r²SCAN-D4//ωB97X-D3(BJ) gives the gas-phase adduct of W(NH2)Br4 with NH3 preceding protonolysis to W(NH2)2Br3 and HBr (multiplicity = 2) (remark: not checked against measurements; strong spin-orbit coupling is left out) an enthalpy relative to the separated reactants at 298 K of -97.2 kJ mol⁻¹.

r²SCAN-D4//ωB97X-D3(BJ) gives the product complex for the gas-phase ligand-exchange reaction TaH(CH3O)4 + AlH3 → TaH2(CH3O)3 + AlH2(CH3O) (singlet spin state) (remark: not checked against measurements) an enthalpy relative to the separated reactants at 298 K of -158.7 kJ mol⁻¹.

r²SCAN-D4//ωB97X-D3(BJ) gives the pre-reaction complex of the gas-phase ligand exchange In(CH3)F2 + Al(CH3)3 → In(CH3)2F + Al(CH3)2F (singlet spin state) (remark: not checked against measurements) an enthalpy relative to the separated reactants at 298 K of -34.8 kJ mol⁻¹.

PW6B95-D3(BJ)//ωB97X-D3(BJ) predicts that the PtF6···CH3CH(CH3)OH reactant complex on the gas-phase protonolysis pathway to Pt(CH3CH(CH3)O)F5 + HF (S = 1) (remark: not checked against measurements; strong spin-orbit coupling is left out) has an enthalpy relative to the separated reactants at 298 K of -155.2 kJ mol⁻¹.

PBE0-D3(BJ)//ωB97X-D3(BJ) predicts that the pre-reaction complex of the gas-phase oxidative addition Pt(PF3)3 + CH3CH2I → Pt(C2H5)I(PF3)3 (singlet spin state) (remark: not checked against measurements) has an enthalpy relative to the separated reactants at 298 K of -54.0 kJ mol⁻¹.

PW6B95-D3(BJ)//ωB97X-D3(BJ) gives the product complex of the gas-phase protolysis Ru(CH2CHCH2)2(cod) + HCl → Ru(CH2CHCH2)(cod)Cl + CH3CHCH2 (singlet; cod: 1,5-cyclooctadiene) (remark: not checked against measurements) an enthalpy relative to the separated reactants at 298 K of -74.6 kJ mol⁻¹.

r²SCAN-D4//ωB97X-D3(BJ) gives the WBr5···HN(CH3)2 reactant complex on the gas-phase protonolysis pathway to W(N(CH3)2)Br4 + HBr (multiplicity = 2) (remark: not checked against measurements; strong spin-orbit coupling is left out) an enthalpy relative to the separated reactants at 298 K of -112.2 kJ mol⁻¹.

PBE0-D3(BJ)//ωB97X-D3(BJ) predicts that the product complex of the gas-phase protolysis NbCp(CO)4 + N2H4 → Nb(NH2NH)(CO)4 + CpH (singlet spin state) (remark: not checked against measurements) has an enthalpy relative to the separated reactants at 298 K of 119.1 kJ mol⁻¹.

PW6B95-D3(BJ)//ωB97X-D3(BJ) predicts that the reactant complex of the gas-phase oxidative addition MoHCp(CO)2 + H2O → MoH2Cp(OH)(CO)2 (singlet) (remark: not checked against measurements) has an enthalpy relative to the separated reactants at 298 K of -76.6 kJ mol⁻¹.

r²SCAN-D4//ωB97X-D3(BJ) predicts that the gas-phase adduct of MoCl4 with PH3 preceding protonolysis to Mo(PH2)Cl3 and HCl (S = 1) (remark: not checked against measurements) has an enthalpy relative to the separated reactants at 298 K of -63.2 kJ mol⁻¹.

PBE0-D3(BJ)//ωB97X-D3(BJ) gives the pre-reactive complex of the abstraction AlH(CH3)2 + Br → Al(CH3)2 + HBr in the gas phase (multiplicity = 2) (remark: not checked against measurements) an enthalpy relative to the separated reactants at 298 K of -136.8 kJ mol⁻¹.

r²SCAN-D4//ωB97X-D3(BJ) predicts that the product complex of the gas-phase ligand exchange MoO2(acac)2 + Zn(C2H5)2 → MoO2(C2H5)(acac) + Zn(C2H5)(acac) (singlet; acac: acetylacetonate) (remark: not checked against measurements) has an enthalpy relative to the separated reactants at 298 K of -100.6 kJ mol⁻¹.

PW6B95-D3(BJ)//ωB97X-D3(BJ) predicts that an intermediate in the gas-phase formation of ReHF5 and BH2F from ReF6 and BH3 via ligand exchange (doublet, both the original and the newly formed bonds present) (remark: not checked against measurements; strong spin-orbit coupling is left out) has an enthalpy relative to the separated reactants at 298 K of -62.6 kJ mol⁻¹.

ωB97M-V//ωB97X-D3(BJ) predicts that the gas-phase adduct of Nb(CH3O)5 with N2H4 preceding protonolysis to Nb(NH2NH)(CH3O)4 and CH3OH (singlet spin state) (remark: not checked against measurements) has an enthalpy relative to the separated reactants at 298 K of -73.1 kJ mol⁻¹.

r²SCAN-D4//ωB97X-D3(BJ) predicts that the gas-phase adduct of SnCl2 with CH3SH preceding protonolysis to Sn(CH3S)Cl and HCl (singlet spin state) (remark: not checked against measurements) has an enthalpy relative to the separated reactants at 298 K of -69.2 kJ mol⁻¹.

PBE0-D3(BJ)//ωB97X-D3(BJ) gives the pre-reaction complex of the gas-phase ligand exchange Al(CH3)2Cl + TiCl4 → Al(CH3)Cl2 + Ti(CH3)Cl3 (singlet spin state) (remark: not checked against measurements) an enthalpy relative to the separated reactants at 298 K of -52.4 kJ mol⁻¹.

ωB97M-V//ωB97X-D3(BJ) predicts that the product complex for the gas-phase ligand-exchange reaction Mo(CH3)2F4 + Al(CH3)3 → Mo(CH3)3F3 + Al(CH3)2F (singlet spin state) (remark: not checked against measurements) has an enthalpy relative to the separated reactants at 298 K of -220.1 kJ mol⁻¹.

ωB97M-V//ωB97X-D3(BJ) gives the reactant complex of the gas-phase protolysis MoBr4 + (CH3)2NNH2 → Mo(CH3N(CH3)NH)Br3 + HBr (triplet) (remark: not checked against measurements) an enthalpy relative to the separated reactants at 298 K of -107.7 kJ mol⁻¹.

r²SCAN-D4//ωB97X-D3(BJ) (ωB97X-V for some structures) gives the pre-reaction complex of the gas-phase ligand exchange WHBr4 + BH3 → WH2Br3 + BH2Br (multiplicity = 2) (remark: not checked against measurements; strong spin-orbit coupling is left out) an enthalpy relative to the separated reactants at 298 K of -114.4 kJ mol⁻¹.

r²SCAN-D4//ωB97X-D3(BJ) predicts that the reactant complex of the gas-phase abstraction Ru(acac)3 + OH → Ru(CH3C(O)CHC(CH2)O)(acac)2 + H2O (triplet; acac: acetylacetonate) (remark: not checked against measurements) has an enthalpy relative to the separated reactants at 298 K of -58.6 kJ mol⁻¹.

PBE0-D3(BJ)//ωB97X-D3(BJ) predicts that an intermediate in the gas-phase formation of SnHCl and Al(CH3)2Cl from SnCl2 and AlH(CH3)2 via ligand exchange (singlet state, old and new bonds both present) (remark: not checked against measurements) has an enthalpy relative to the separated reactants at 298 K of -144.7 kJ mol⁻¹.

PW6B95-D3(BJ)//ωB97X-D3(BJ) gives an intermediate of the gas-phase ligand exchange Ir(cod)Cp + AlH3 → IrH(cod) + AlH2Cp (singlet, with both the old and the new bonds; cod: 1,5-cyclooctadiene) (remark: not checked against measurements) an enthalpy relative to the separated reactants at 298 K of -63.5 kJ mol⁻¹.

PW6B95-D3(BJ)//ωB97X-D3(BJ) gives the product complex of the gas-phase ligand exchange Co(Me-amd)2 + AlH3 → CoH(Me-amd) + AlH2(Me-amd) (quartet; Me-amd: N,N'-dimethylacetamidinate) (remark: not checked against measurements) an enthalpy relative to the separated reactants at 298 K of -246.6 kJ mol⁻¹.

r²SCAN-D4//ωB97X-D3(BJ) gives the reactant complex of the gas-phase abstraction MoO2(acac)2 + CH3 → MoO2(CH3C(O)CHC(CH2)O)(acac) + CH4 (doublet; acac: acetylacetonate) (remark: not checked against measurements) an enthalpy relative to the separated reactants at 298 K of -6.9 kJ mol⁻¹.